Q: What does r2SCAN, without spin-orbit coupling, over all directions give for PON (space group P212121)?
A: The CBM effective mass is 0.59 m0.

Task: estimate the HSE06 with spin-orbit coupling where it matters, over all directions result for HgGa2Si6Se2 (space group P-3m1).
Answer: CBM effective mass 0.92 m0

Task: estimate the HSE06 with spin-orbit coupling where it matters, over all directions result for ScAlCO (space group P-3m1).
Answer: CBM effective mass 0.57 m0

Q: What does r2SCAN, without spin-orbit coupling, over all directions give for GeMoN4 (space group R3m)?
A: The CBM effective mass is 0.90 m0.

Task: estimate the r2SCAN, without spin-orbit coupling, over all directions result for Ge4CO6 (space group F-43m).
Answer: CBM effective mass 0.39 m0

Q: What does HSE06 with spin-orbit coupling where it matters, over all directions give for 2H-LiNbSe2?
A: The CBM effective mass is 0.53 m0.

In the lab, In2Se3 (phase not stated) shows an electron mass of 0.24 m_e.
Q: What does HSE06 with spin-orbit coupling where it matters, over all directions give for In2Se3 (space group P63mc)?
A: The CBM effective mass is 0.36 m0.

Q: What does HSE06 with spin-orbit coupling where it matters give for Ag2MgSiO4 (space group I-4)?
A: The CBM effective mass is 0.41 m0.